When substitutional yttrium on the hafnium site adjacent to substitutional yttrium on the hafnium site in monoclinic HfO<sub>2</sub> (space group #14) (charge -1, spin 1/2, about C1 symmetry, nucleus: O with 3 Hf at 2.05 to 2.16 Å, 2.63 Å from the atom with the most spin) is calculated with HSE06 (remark: a lower, rearranged state exists), the PAW-sphere p spin population of the atom is 0.081 electrons.